- Ni2B (I4/mcm), +2% biaxial strain in the (001) plane: PBEsol lowest optical phonon at the zone centre (negative if imaginary) 145.2 cm⁻¹
- α-AgGaO2 (R-3m, rhombohedral): LDA lowest optical phonon at the zone centre (negative if imaginary) 83.57 cm⁻¹